Simulation summary

Within LAK ΔSCF on r2SCAN geometries, a W atom (bonded to 1 O at 2.02 Å and 10 W at 2.67 to 3.21 Å; bonded to the added O; 4.4 Å into the electrode from the electrode's other outer plane) at interstitial O (3.6 Å into the electrode from the electrode's outer plane) in a stack of W(110)/a-SiO<sub>2</sub>/W(110) stack with 1.8 extra O atoms per nm² (remark: atoms' shifts narrowly missed their lab check; one small model of the interface; the stack has a lower, rebuilt form) is found to have a ΔE<sub>B</sub>(W 4f) relative to the same atom in the defect-free system of 0.23 eV.
Mo(CO)6 on fluorinated r-SnO2(110) with terminal and bridging F densities of 4.7 and 4.7 nm⁻² (coverage 0.78 per nm², intact) was studied in HSE06-D3//r2SCAN+rVV10 (remark: not checked against measurements; the program warned about an electronic state; the gap nearly closes, so it's sensitive to the cell and method; depends on the slab's thickness), where its electronic adsorption energy ΔE<sub>ads</sub>, exothermic negative equals -0.69 eV.
tetragonal (P42/nmc) ZrO2 with N on 3.12% of the anion sites and Cl on 3.12% of the anion sites (stress-free, Zr32O60N2Cl2 cell) was studied in r2SCAN+rVV10 (remark: the tetragonal cell is distorted, and is tetragonal only on average), where its crystal density equals 5.939 g/cm3 and its effective phonon frequency of the polar modes equals 141 cm⁻¹.
Within RPBE on rescaled rev-vdW-DF2 geometries, inward diffusion of B at the Rh(110) surface (1.6 B atoms/nm², from its most stable site on the surface to that up to 2.15 Å deep) (remark: not checked against measurements) is found to have an overall electronic energy barrier (w/o ZPVE) of 0.60 eV.
Within r2SCAN+rVV10, the reaction NH2* + H2S → SH* + NH3 (surface group's replacement) on amorphous Si3N4 with 4.3 NH2 and 4.3 NH per nm² (1.16 nm² cell) (remark: its edge-sharing tetrahedra may be unusually reactive; one patch of a glass that a learned potential made) is found to have an E<sub>HOMO</sub> − E<sub>vac</sub> of the slab after the reaction step with any gaseous product removed of -4.92 eV, a post-reaction slab LUMO (vs. vacuum, any volatile product removed) of -1.07 eV and a net change over the step in the simulation cell's out-of-plane dipole (positive outwards, initial surface to final surface, any gas-phase product removed) of -0.27 e Å.
A Ga atom (bonded to 6 O; 3.92 Å from the defect) at interstitial H (charge +1; as a hydroxyl; nearest metals Ga at 2.3 Å, Ga at 2.8 Å, Ga at 2.9 Å, Zn at 2.9 Å and Ga at 3.1 Å) in amorphous Ga-Zn-O with Ga:Zn = 5:1 was studied in HSE06 on r2SCAN geometries (remark: such values missed their lab check; a learned potential made the glass), where its ⁷¹Ga quadrupolar coupling constant C_Q equals 5.1 MHz.
N on C's site next to a vacancy of C in 4H-SiC (P63mc) (on the hexagonal site of C and the quasi-cubic site of C, net spin 1 μB at charge +2 and 0 μB at charge +1) was studied in HSE06 (remark: the pair isn't bound at some charges; such barriers missed their lab check, and real ones can be far lower), where its classical hole trapping barrier from configuration-coordinate potential energy curves, defect charge +1 before capture equals 0.15 eV and its nonradiative hole capture barrier in the Marcus approximation, charge state +1 before capture equals 0.09 eV.
Within r2SCAN, Cl substituting for Si at the coincidence interface of tetragonal MoSi2(110) with N-terminated wurtzite AlN(000-1) (one solute atom per 0.71 nm², matched at 4:9 surface cells, rotated by 0.1°, AlN strained by -2.8% and -3.1%) (remark: not checked against measurements; an idealized interface, with no sites tried inside the AlN; the conductor would break within itself first; the fracture surfaces are metastable) is found to have an energy to move a solute from a substitutional site in bulk MoSi<sub>2</sub> to the MoSi<sub>2</sub> fracture surface (negative if bound) of -6.40 eV.
Within r2SCAN + one-dimensional multiphonon theory with HSE06 coupling, Sb on In's site in zinc-blende InP (F-43m) (net spin 1 μB at charge +1 and 0 μB at charge 0) (remark: such values missed their lab check badly, and real capture can be far faster) is found to have a σ<sub>n</sub> (direct multiphonon, 300 K, q = +1) of 2.6e-13 cm².
Within HSE06 on r2SCAN+rVV10 geometries, m-phase HfO<sub>2</sub> (P21/c) with a titanium content of 12.5% of all cations (0% biaxial strain relative to the polar phase's (001) plane, lowest-energy orientation for this phase, one Hf<sub>28</sub>Ti<sub>4</sub>O<sub>64</sub> SQS cell) (remark: not checked against measurements) is found to have a shift of the highest occupied level from its position in the polar Pca2_1 film, using anion alignment of -0.05 eV and a CBM position referenced to the CBM of the polar Pca21 film, using anion alignment of 0.06 eV.
Within optB88-vdW//rev-vdW-DF2, breakdown of Hf(NH)F4 already adsorbed on Hf/N-terminated HfN(100) into HfF4* and NH* (remark: the same calculation in rev-vdW-DF2 missed its lab check) is found to have an activation energy from the adsorbed reactant of 2.34 eV.
Within LAK on r2SCAN geometries, a Ga atom (bonded to 4 O; 2.73 Å from the defect) at interstitial H (charge -1; as a hydroxyl; nearest metals Ga at 2.3 Å, In at 2.6 Å, In at 2.7 Å, Ga at 2.7 Å and Ga at 2.7 Å) in amorphous In-Ga-O with In:Ga = 1:1 (remark: such values missed their lab check; a learned potential made the glass; metals trap two of the electrons, and in HSE06 such forms are almost never as stable as charge +1; includes a lasting rearrangement of the glass) is found to have a ⁷¹Ga quadrupolar coupling constant C_Q of 23.8 MHz.
Within LAK on r2SCAN geometries, an O atom (bonded to 1 Ga and 3 Zn at 1.90 to 2.10 Å) in In-Ga-Zn oxide (amorphous, 1:1:4 metal atomic ratio) (sample 6, generated by quenching, no defect introduced) (remark: such values missed their lab check; a learned potential made the glass) is found to have a C_Q(¹⁷O) of -1.94 MHz.
Within r2SCAN molecular dynamics, the recoil ejection of F from the surface of initially bare diamond(100), with symmetric dimers (2×1), then modified (added F: 7.9 per nm²) (single trajectory, topmost F bonded to 1 surface C atom and given 5.645 eV of kinetic energy along the outward normal, 1.01 nm² supercell, T = 0 K) is found to have a sphere-integrated magnetic moment on the F after 7.58 fs of 0.00 Bohr magnetons, a sphere-integrated magnetic moment on the F after 17.68 fs of 0.00 Bohr magnetons, a sphere-integrated magnetic moment on the F after 32.22 fs of 0.51 Bohr magnetons and a sphere-integrated magnetic moment on the F after 50.41 fs of 0.62 Bohr magnetons.
Within r2SCAN+rVV10, single Y atom on freestanding pristine monolayer 1T-PtS<sub>2</sub> (remark: this method missed its lab check; at its deepest site the atom has taken the place of one Pt, which it pushed off) is found to have a binding strength at the deepest site, measured from the isolated atom (positive if bound) of 6.27 eV and a most favorable site energy measured from bulk yttrium of -1.94 eV.
Within r2SCAN, an H atom (neighbours Ga at 1.52 Å (which has 3 O); nearest O at 2.54 and 2.80 Å) at an O vacancy holding one H (charge -1; as H on metal; the missing O was bonded to 3 Ga; nearest metals Ga at 1.6 Å, Ga at 1.7 Å, Ga at 2.2 Å, Zn at 3.3 Å and Ga at 3.5 Å) in amorphous Ga-Zn-O with Ga:Zn = 2:1 (remark: such values missed their lab check, which had only other elements; a learned potential made the glass; metals trap two of the electrons) is found to have a ²H quadrupole coupling constant C_Q of 0.085 MHz and a quadrupolar asymmetry parameter η<sub>Q</sub> of 0.03.
A Pb<sub>Al</sub> center in α-Al<sub>2</sub>O<sub>3</sub> (charge 0, spin 1/2, about C3 symmetry, nucleus: O with 3 Al at 1.81 to 1.94 Å and 1 Pb at 2.10 Å, 2.1 Å from the atom with the most spin, mean of 3 alike) was studied in r2SCAN on HSE06 geometries (remark: in a test radical the isotropic part was over 25% off the all-electron value), where its isotropic part of the ¹⁷O hyperfine tensor equals -93.5 MHz and its axial component of the ¹⁷O hyperfine tensor, (A∥ − A<sub>iso</sub>)/2 equals -27.6 MHz.
A C atom (in C5H16NSi, which has no bond to the surface; bonded to 3 H and N; one of 2 alike) of reacted SiMe3(NMe2) (turned into C5H16NSi (with H from the slab, with no bond to the surface)) on low quartz SiO<sub>2</sub>(10-10) with 7.6 vicinal hydroxyls per nm² (adsorbate coverage of 0.76 per nm²) was studied in r2SCAN on r2SCAN+rVV10 geometries (remark: other products may be lower), where its C Bader charge (ground state) equals 0.23 e, its QTAIM charge of C in the presence of the core hole, including the hole's charge equals -0.77 e and its adsorbate's uptake of Bader electrons in response to core ionisation (overstates the charge transfer) equals 0.08.
S on O's site in monoclinic HfO2 (P21/c) (threefold O site, neutral, S relaxed off the site) was studied in HSE06 (partly with r2SCAN force constants) + T-matrix (remark: not checked against measurements; the host's anharmonic force constants fit less well than usual), where its f<sub>res</sub>,min from the phonon scattering phase shifts, sharp or broad resonance equals 5.6 THz.
the reaction MoHCp2* → MoH(Cp)* + (Cp)* on Mo(111) was studied in optB88-vdW//rev-vdW-DF2 (remark: the same calculation in rev-vdW-DF2 missed its lab check; an adsorbate's ring lies on the surface, and has nearly left its metal), where its activation energy from the adsorbed reactant equals 0.38 eV.
a freestanding Hf<sub>0.5</sub>Zr<sub>0.5</sub>O<sub>2</sub> membrane with (011) faces and 8 cation layers, derived from the polar oIII polymorph (Pca2_1) (c-axis polarization, alternating hafnium and zirconium planes, HCl uptake of 3 per 37 Å² per side) was studied in r2SCAN+rVV10 (remark: not checked against measurements; includes the effect of the field from its faces' net charge; it may have no barrier to the lower form; only metastable), where its slab energy in excess of the bulk crystal and free HCl at 0 K, divided by the total area of both surfaces equals -0.055 J/m^2, its relative energy (references: bulk monoclinic P21/c and free HCl, 0 K) equals 22.7 meV per cation and its ΔE above the lowest-energy configuration found for the same film equals 18 meV per cation.
the dissociation of adsorbed cyclo[C(CH<sub>3</sub>)(SiCl)CHCHCHCH] into adsorbed MeCp and SiCl on the Si-terminated (011) surface of PtSi (lattice parameters b < a < c) was studied in harmonic transition-state theory on RPBE//rev-vdW-DF2, where its base-10 logarithm of the per-site reverse rate constant in s⁻¹ at 300 °C and unit coverages equals 6.9.
Within DD-PBE0 on HSE06 geometries, Te on Si's site next to Te on Si's site in diamond cubic Si (Fd-3m) (charge +1, spin 1/2, about C3v symmetry, nucleus: Si with 3 Si at 2.33 to 2.34 Å and 1 Te at 2.57 Å, with the most spin, mean of 3 alike) (remark: probably depends on the cell's size; the isotropic part lacks core polarization) is found to have a ²⁹Si isotropic hyperfine coupling constant of -8.17 MHz and an axial component b of the ²⁹Si hyperfine tensor (A∥ = a + 2b) of -8.70 MHz.
The band of the antisymmetric deformation of CH3 bonded to C (4 modes per cell) at the reacting site after the step ZnEt* → Zn* + Et* (earlier: ZnEt2 dissociates at its bond to Et) on Ir(111) (clean) (cell area 1.0 nm²) was studied in r2SCAN+rVV10 (remark: such values missed their lab check in r2SCAN+rVV10; noisy force constants; the product may have lower forms), where its harmonic wavenumber of the lowest mode in the band equals 1442 cm⁻¹ and its position of the band's highest-lying mode in the harmonic approximation equals 1452 cm⁻¹.